Task: estimate the r2SCAN+rVV10 result for PdLi2Cl6(001) (space group P-1).
Answer: ionization energy (IE) calculated with a semilocal XC functional 8.14 eV and semi-local DFT electron affinity (EA) 6.51 eV

Task: estimate the r2SCAN+rVV10 result for AlTl2TeI3(10-1) (space group P21).
Answer: ionization energy (IE) calculated with a semilocal XC functional 4.86 eV and semi-local DFT electron affinity (EA) 3.07 eV

As measured, Li3Bi (Fm-3m) has an ionisation energy of 3.6 eV (photoemissive threshold).
Task: estimate the r2SCAN+rVV10 result for lithium bismuthide(111) (space group Fm-3m).
Answer: ionization energy (IE) calculated with a semilocal XC functional 2.82 eV and semi-local DFT electron affinity (EA) 2.03 eV

Q: What does r2SCAN+rVV10 give for niobium dioxide bromide(010) (space group Ama2)?
A: The ionization energy (IE) calculated with a semilocal XC functional is 7.57 eV and the semi-local DFT electron affinity (EA) is 5.42 eV.